Computed values

- intermetallic MgTi2Nb [P4/mmm], (110)-oriented surface, d_slab = 4.7 Å: r²SCAN+SOC workfunction 3.9 eV
- intermetallic Mn2Fe3Ni2 [C2/m], (100)-oriented surface, d_slab = 14.8 Å: SCAN+rVV10 (remark: not the ground state; doubtful) workfunction 4.6 eV
- intermetallic V5Mo [C2/m], (100)-oriented surface, d_slab = 11.0 Å: HISS workfunction 3.9 eV
- intermetallic Mg5MnPt6 [Immm], (001)-oriented surface, d_slab = 18.7 Å: GGA-PBEsol workfunction 4.1 eV
- tantalum nickel germanide Ta2NiGe [P21/m], (001)-oriented surface, d_slab = 13.1 Å: GGA-PBEsol workfunction 4.0 eV
- intermetallic Mg5LaAg4 [P4/mmm], (110)-oriented surface, d_slab = 9.3 Å: r²SCAN workfunction 3.7 eV
- intermetallic TaMo5 [P-3m1], (10-10)-oriented surface, d_slab = 11.6 Å: HSE workfunction 4.0 eV
- TiRu3Al2 [Cmmm], (010) surface, 12.7 Å film: GGA-PBEsol workfunction 4.8 eV
- lanthanum copper germanide LaCu3Ge2 [P63/mmc], (10-10)-oriented surface, d_slab = 7.1 Å: HSE12 workfunction 3.5 eV
- intermetallic La2Zr3Zn2 [R3m], (11-20)-oriented surface, d_slab = 7.6 Å: r²SCAN+SOC workfunction 3.3 eV
- intermetallic Co3PtPd [R3m], (11-20)-oriented surface, d_slab = 6.6 Å: DFT-LDA workfunction 4.8 eV
- CaAuZn3, (100) film, about 8 Å thick, with Cu for the outermost Au: r²SCAN workfunction 3.5 eV
- intermetallic Co3AuSn2, (10-10) surface slab, ~11 Å thick, indexed on the ordered crystal's axes: mBEEF (remark: doubtful) workfunction 4.5 eV
- intermetallic NbCuAl [I4mm], (100)-oriented surface, d_slab = 8.6 Å: HSE workfunction 3.8 eV
- intermetallic Ag3InGa3 [P63/mmc], (0001)-oriented surface, d_slab = 9.5 Å: SG4 workfunction 4.2 eV
- intermetallic TiNb2Ru6Al3 [Immm], (001)-oriented surface, d_slab = 12.9 Å: r²SCAN workfunction 4.5 eV
- rock-salt InAs [Fm-3m], (110)-oriented surface, d_slab = 8.0 Å: r²SCAN+SOC workfunction 4.9 eV; vs measured: InAs (F-43m): work function 4.9 eV (single crystal, (110) face, n-type)
- intermetallic PdNiSn, (010) surface slab, ~9 Å thick, indexed on the ordered crystal's axes, outermost Pd replaced by Cu: vdW-DF-cx workfunction 4.3 eV
- intermetallic Ta3W4 [I4/mmm], (001)-oriented surface, d_slab = 11.3 Å: r²SCAN workfunction 4.1 eV
- intermetallic BaZn2 [Imma], (110)-oriented surface, d_slab = 4.2 Å: AM05 workfunction 0.9 eV
- intermetallic Ca3Mg4La [P4/mmm], (110)-oriented surface, d_slab = 13.8 Å: MS0 workfunction 3.0 eV
- intermetallic Au3Ag2In3 [P63/mcm], (10-11)-oriented surface, d_slab = 11.0 Å: HSE workfunction 4.3 eV
- ordered W0.5Mo0.5, (111) surface slab, thickness t ≈ 7 Å: optB86b-vdW workfunction 4.4 eV
- intermetallic Co3Cu2Al8 [Cmmm], (110)-oriented surface, d_slab = 6.5 Å: v2-sregTM workfunction 4.3 eV
- P1 Sc2 Te2, Cl_Te in a sheet, x_Cl = 12.5%: DFT-LDA workfunction 5.7 eV
- hafnium niobium molybdenum carbide Hf2NbMoC4 [R3m], (11-20)-oriented surface, d_slab = 4.8 Å: GGA-PBEsol workfunction 3.9 eV
- intermetallic LaAuIn [Pnma], (001)-oriented surface, d_slab = 12.3 Å: r²SCAN workfunction 3.0 eV
- CoNi2, (001) film, about 10 Å thick, with Pt for the outermost Ni: HSE workfunction 4.9 eV
- Cu2GeSTe2 [Imm2], (100) surface, 8.3 Å film: r²SCAN+SOC workfunction 5.2 eV
- intermetallic CaLa2Ir [R-3m], (11-20)-oriented surface, d_slab = 6.2 Å: HSE workfunction 2.8 eV
- intermetallic MgPd2 [Pnma], (001)-oriented surface, d_slab = 12.2 Å: HSE workfunction 4.1 eV
- scandium manganese arsenide Sc6MnAs2 [P-62m], (10-10)-oriented surface, d_slab = 18.7 Å: GGA-PBEsol workfunction 3.1 eV